First-principles data

rutile SnO2, osmium substitutional on tin, defect charge of +2 by r²SCAN (remark: such values missed their lab check, which had only other elements) -> initial-state Sn 3d BE shift vs. the perfect crystal (avg. of 2 atoms, 3.2 Å from defect center) 0.68 eV, initial-state Sn 3d BE shift vs. the perfect crystal (avg. of 3 atoms, 3.7 Å from defect center) 0.60 eV, Sn 3d EB(defective) − EB(pristine) in the initial-state picture for an atom 3.8 Å from the defect centre 0.82 eV